a free-standing (101) film of 6 cation layers cut from anatase (I41/amd) TiO2, 2×1 cell, bare, doped with 1 Al for Ti and 1 interstitial H per 39 Å² cell, dopants in the outermost cation layer
functional: r2SCAN on r2SCAN+rVV10 geometries
remark: not checked against measurements
solution energy (taking up corundum and H2O and giving off rutile TiO2): -0.282 eV per Al
change in vacuum-level discontinuity on dopant incorporation (surface near the dopants minus remote surface): -0.56 eV